- Rb2Bi2Ga2O7 (P-3m1): DFT-r2SCAN in-plane (ab) hole effective mass 12 m_0
- BiSbOS2 (P4/nmm): r2SCAN+rVV10 in-plane (ab) hole effective mass 0.043 m_0, hole effective mass along the c axis 4.7 m_0
- Rb3Pm2DyTe6 (C2/m): r2SCAN+rVV10 m*h,b 0.38 m_0, hole effective mass along the a axis 0.38 m_0, mh* (⊥ ab plane) 2.4 m_0
- ZrBr2Cl6 (C2/c): r2SCAN+rVV10 hole effective mass along the c axis 2.0 m_0, mh* (⊥ bc plane) 9.8 m_0, m*h,b 34 m_0
- Ag2Mg3(AsO4)3 (C2/c): DFT-r2SCAN hole eff. mass (5° from c) 2.4 m_0, valence-band hole effective mass at an angle of 5° to the reciprocal axis a* 9.5 m_0
- Rb3Ac3NpSe8 (R-3m): r2SCAN+rVV10 in-plane (ab) hole effective mass 2.5 m_0, hole effective mass along the c axis 15 m_0
- CuCrHfS4 (P2): DFT-r2SCAN hole mass 11° off the a-axis 0.65 m_0, mh* (11° from c*) 2.3 m_0, m*h,b 2.3 m_0
- Rb2CdGeTe4 (I-42m): r2SCAN+rVV10 in-plane (ab) hole effective mass 0.84 m_0, hole effective mass along the c axis 0.98 m_0
- α-phosphorus(V) nitride (C2/c): DFT-r2SCAN hole mass 16° off the a-axis 0.73 m_0, m*h,b 1.1 m_0, mh* (16° from c*) 1.7 m_0
- InOAt (Pmmn): r2SCAN+rVV10 m*h,b 0.27 m_0, hole effective mass along the a axis 1.9 m_0, hole effective mass along the c axis 47 m_0
- LaCoN3 (P-1): DFT-r2SCAN hole mass 6° off the a-axis 7.9 m_0, effective mass of holes at 8° to the ac-plane normal 11 m_0
- Na4FeH6 (P4/mnc): DFT-r2SCAN in-plane (ab) hole effective mass 20 m_0, hole effective mass along the c axis 21 m_0